Simulation summary

According to r2SCAN, the (001) surface plane of orthorhombic Fe2Sc3Si3 in Cmcm, no. 63 (Sc-terminated, with Fe beneath) has a workfunction of 3.3 eV.
At the r2SCAN with HSE06 band edges level, Cr on Hf's site in Hf3GeO8 in P-43m shows an unpaired-spin count for q = +2 of 0.00, an unpaired-spin count for q = +1 of 1, an unpaired-spin count for q = 0 of 2, an unpaired-spin count for q = -1 of 3, an unpaired-spin count for q = -2 of 4 and an unpaired-spin count for q = -4 of 4.
According to r2SCAN, the (311) surface plane of cubic AlSr2SbO6 in Fm-3m, no. 225 (terminated by half a layer of Sb, with SrO3 beneath, from the bulk band edges) has an ionization potential of 5.4 eV.
At the r2SCAN+rVV10 level, the (010) surface of Zn5Te4S in Imm2 (ending in Zn over Te, Te, Zn and ZnS) shows an isotropic surface stress f (tensile positive) of 0.4 N/m.
At the r2SCAN+rVV10 with HSE06 band edges level, interstitial H in LaPdBi in F-43m (in the growth that favours it most) (remark: further charges may be stable) shows a formation energy (charge +1, Fermi level at VBM) of 1.30 eV and a formation energy (charge -1, Fermi level at VBM) of 1.46 eV.
At the r2SCAN level, the (012) surface plane of monoclinic Ti2GeSi in P21/m, no. 11 (TiGeSi-terminated, with Ti beneath) shows a workfunction of 4.4 eV.
According to r2SCAN, migration of the La interstitial in wurtzite ZnO (q = +3) (remark: In r2SCAN a form with the displaced host atom further from the guest, or the host further rearranged, lies up to 0.5 eV below the lowest compact form; this method missed its lab check) has a 3D migration barrier of 1.25 eV.
At the r2SCAN+U level, the Va_Sr^0 defect in rhombohedral Sr6YFeB6O18 in R-3, no. 148 (at the Sr-rich extreme) shows a net magnetic moment change Δμ of -2 Bohr magnetons.
According to r2SCAN+rVV10, orthorhombic Cr2Se2IBr in Pmm2, no. 25 has a magnetic moment per atom of 1.0 μB per atom.
At the r2SCAN level, the (001) surface of Dy2CoGa8 in P4/mmm (ending in DyGa over 2 Ga) shows a workfunction of 3.5 eV.
According to r2SCAN+U, the Va_O^0 defect in triclinic BaV2P4O14 in P-1, no. 2 (O-rich chemical potentials, position 2i, (x, y, z) = (0.26, 0.6, 0.66)) has a defect formation energy of 4.6 eV.
According to r2SCAN, the (010) surface plane of anhydrite (CaSO4) (terminated by 2 O, with CaS beneath) has a displacement of surface oxygen atoms away from the middle of the slab of -0.05 angstrom.
At the PBE0 level, a F_O-F_O pair in tetragonal GeO2 shows a pairing energy (> 0 is attractive) for (F_O–F_O)^+2 formed from F_O^+1 + F_O^+1 of -0.25 eV.
At the r2SCAN+rVV10 level, the (01-18) surface plane of rhombohedral GaInAsP in R3m, no. 160 (InP-terminated, with GaAs beneath, from the bulk band edges) shows an ionization potential of 4.8 eV.
According to r2SCAN, the Va_I^0 defect in low-temperature argyrodite Li6PS5I (at the I-rich extreme) has an unrelaxed defect formation energy of 3.53 eV.
According to r2SCAN, the Va_Y^0 defect in trigonal Y2O2CN2 in P-3m1, no. 164 (at the Y-rich extreme) has an unrelaxed defect formation energy of 15.58 eV.
According to r2SCAN+rVV10, GdSbI6 in C2 has a monolayer ionization energy of 6.49 eV, a monolayer electron affinity of 4.06 eV, a net moment μ_net of the free-standing layer of 7 μB per formula unit, a layer thickness d (between outermost atomic centres) of 3.52 angstrom, a repeat distance per layer in the bulk of 6.95 angstrom and a d_min (interlayer, atom to atom) of 4.24 angstrom.
According to r2SCAN with HSE06 band edges, La vacancy in La2MgTiO6 in P21/c (in the growth that favours it most) (remark: further charges may be stable) has a formation energy (charge +3, Fermi level at VBM) of 3.10 eV, a formation energy (charge +2, Fermi level at VBM) of 2.94 eV, a formation energy (charge +1, Fermi level at VBM) of 3.88 eV, a formation energy (charge 0, Fermi level at VBM) of 5.23 eV, a formation energy (charge -1, Fermi level at VBM) of 6.47 eV and a formation energy (charge -2, Fermi level at VBM) of 7.14 eV.
At the r2SCAN level, the (10-11) surface plane of quartz-type GaPO4 (terminated by half a layer of Ga, with GaO beneath) shows an average surface formation energy of 1.10 J/m^2, an energy of occupied surface states above the valence band maximum of 1.39 eV, an empty surface state depth below EC of 0.33 eV and an isotropic part of the mean tensile surface stress of 0.1 N/m.
According to r2SCAN, the Va_V^0 defect in monoclinic VTi5C6 in C2/m, no. 12 (at the V-rich extreme) has a defect formation energy of 5.8 eV.
At the r2SCAN level, the (11-23) surface plane of rhombohedral Zr7Ca2O16 in R-3, no. 148 (terminated by 5 O, with 3 O beneath, from the bulk band edges) shows an ionization potential of 6.8 eV.
At the r2SCAN+rVV10 with HSE06 band edges level, the I_Te defect in monoclinic Sb2Te3 in C2/m, no. 12 (on the 4i (0.43, 0, 0.14) site) shows a (+1/0) charge transition level above the VBM of 0.52 eV and a (+1/0) charge transition level below the CBM of 0.00 eV.
At the r2SCAN with HSE06 band edges level, the P_O defect in baddeleyite-type HfO2 (4e (0.43, 0.17, 0.66), under optimal growth conditions for forming this defect) (remark: further charges may be stable) shows a ΔHf (EF = E_VBM + Eg/2) of 3.71 eV.
According to HSE06, O on N's site in ThNI in P4/nmm has a (+1/0) charge transition level above the VBM of 3.67 eV and a (+1/0) charge transition level below the CBM of 0.04 eV.